Calculated properties

Compound	Symmetry	Method	me* [mₑ]
CuMnO2	C2/m	r²SCAN+U	1.20